Calculated properties

Hf2N2Se (Immm) was studied in r2SCAN meta-GGA, where its wavenumber of the lowest-lying optical phonon at the Brillouin zone centre (negative if imaginary) equals 56.00 cm⁻¹, its lattice thermal conductivity (κxx + κyy + κzz)/3 at 300 K equals 12.42 W/mK and its isotopically pure lattice thermal conductivity κ_pure at 300 K, averaged over x, y and z equals 12.69 W/mK.
Li2GeTe3 (Imm2) was studied in BLYP, where its wavenumber of the lowest-lying optical phonon at the Brillouin zone centre (negative if imaginary) equals 36.84 cm⁻¹.
Within r2SCAN meta-GGA, Ga3AlAs2Sb2 (Pmm2) is found to have a wavenumber of the lowest-lying optical phonon at the Brillouin zone centre (negative if imaginary) of 54.91 cm⁻¹, a lattice thermal conductivity (κxx + κyy + κzz)/3 at 300 K of 25.95 W/mK and an isotopically pure lattice thermal conductivity κ_pure at 300 K, averaged over x, y and z of 26.41 W/mK.
Within DFT (PBEsol), ZnHgS2 (Pmn21) (ε_biax = +1.5% in the (001) plane) is found to have a wavenumber of the lowest-lying optical phonon at the Brillouin zone centre (negative if imaginary) of 18.76 cm⁻¹.
MgHg4SSe4 (R3m) was studied in DFT (PBEsol), where its wavenumber of the lowest-lying optical phonon at the Brillouin zone centre (negative if imaginary) equals 16.78 cm⁻¹.
In3Ga2P4Sb (R3m) (ε_biax = +0.8% in the (0001) plane) was studied in DFT (PBEsol), where its wavenumber of the lowest-lying optical phonon at the Brillouin zone centre (negative if imaginary) equals 27.88 cm⁻¹.
Cu3VSe3Te (R3m) was studied in LDA+U, where its wavenumber of the lowest-lying optical phonon at the Brillouin zone centre (negative if imaginary) equals 66.06 cm⁻¹.
Within PET-OMat-S (machine-learned potential), Sr4SiGeO8 (F222) (+2.25% shear, axes [100] and [001]) is found to have a wavenumber of the lowest-lying optical phonon at the Brillouin zone centre (negative if imaginary) of 72.41 cm⁻¹.
Within MACE-MPA-0+D3(BJ) (machine-learned potential), In4AsPSb2 (I-4) (uniaxially strained by +2% along [001]) is found to have a wavenumber of the lowest-lying optical phonon at the Brillouin zone centre (negative if imaginary) of 41.30 cm⁻¹.
Within optPBE-vdW, ZrSSe (P21/m) (ε_biax = -0.75% in the (100) plane) is found to have a wavenumber of the lowest-lying optical phonon at the Brillouin zone centre (negative if imaginary) of 64.39 cm⁻¹.
Within DFT (PBEsol), BaSrCa2As2O (I4mm) is found to have a wavenumber of the lowest-lying optical phonon at the Brillouin zone centre (negative if imaginary) of 73.87 cm⁻¹.
Hg7S3SeTe3 (R3m) was studied in DFT (PBEsol), where its wavenumber of the lowest-lying optical phonon at the Brillouin zone centre (negative if imaginary) equals 12.45 cm⁻¹.
AgCu3Pt2 (P3m1) was studied in DFT (PBEsol), where its wavenumber of the lowest-lying optical phonon at the Brillouin zone centre (negative if imaginary) equals 39.11 cm⁻¹, its e-ph resistivity at 300 K (I ∥ ab) equals 3.040 uOhm cm, its phonon contribution to the c-axis resistivity at 300 K equals 3.990 uOhm cm, its λ equals 0.145 and its 300 K electron mean free path equals 28.68 nm.
SrPbCdO2ICl (Cm) (on the lattice of CaPbCdO2ICl) was studied in DFT (PBEsol), where its wavenumber of the lowest-lying optical phonon at the Brillouin zone centre (negative if imaginary) equals 45.30 cm⁻¹, its average high-frequency dielectric constant equals 5.021 and its n_avg (long-wavelength limit, mean over directions) equals 2.241.
HfAlC2 (P4/mmm) (uniaxially strained by +1.2% along [001]) was studied in PET-MAD-S 1.6 (machine-learned potential), where its wavenumber of the lowest-lying optical phonon at the Brillouin zone centre (negative if imaginary) equals 229.4 cm⁻¹.
Within DFT (PBEsol), LaTiBN (P4/nmm) is found to have a wavenumber of the lowest-lying optical phonon at the Brillouin zone centre (negative if imaginary) of 98.50 cm⁻¹.